Simulation summary

Formula & Symmetry & System & Theory & Remark & Vacuum work function [eV] \\
\hline
Ta2MoN3(11-20) surface & P-6m2 & 4.4 Å film & r²SCAN+rVV10 & - & 4.17 \\
BaAgGaGe2(100) surface & I-4m2 & 6.9 Å film & TM & - & 3.67 \\
CaAl4(100) surface & I4/mmm & 4.3 Å film & r2SCAN & - & 3.98 \\
TiNiSnS3 & P21/m & sheet, 3 layers & r²SCAN+rVV10 & - & 4.02 \\
TaPt3Ni(001) surface & C2/c & 8.9 Å film & SOGGA & - & 5.18 \\
Ni8Sb(001) surface & I4/mmm & 7.2 Å film & MVS & - & 4.88 \\
Sc3HfCu2(110) surface & P4mm & 4.5 Å film & r2SCAN & doubtful & 3.41 \\
Ti2Ni2AlBi & I-42d & (110) surface, 10.3 Å film & LDA & - & 4.27 \\
NiCu5(010) surface & Amm2 & 7.5 Å film & r2SCAN & - & 4.35 \\
Ti2Ge & - & slab cut parallel to the (10-10) plane, about 12 Å thick & r2SCAN & - & 4.11 \\
TiNb2Mo3(010) surface & Amm2 & 11.4 Å film & vdW-DF3-opt2 & - & 4.78 \\
Mg3La3PdIn2(10-10) surface & P-62m & 13.2 Å film & r2SCAN & - & 2.97 \\
PuRh3 & Pm-3m & (111) surface, 6.8 Å film & LDA & - & 4.39 \\
LaRhNiSnSb(100) surface & P4/nmm & 8.8 Å film & PBEsol & - & 4.02 \\
Zr6AuAg(100) surface & I4/mmm & 11.2 Å film & PBEsol & - & 3.92 \\
Zr3Pt3ZnAl2 & - & slab cut parallel to the (010) plane, about 12 Å thick ({10-10} on the underlying hexagonal axes), with Cu for the outermost Pt & r2SCAN & - & 3.74 \\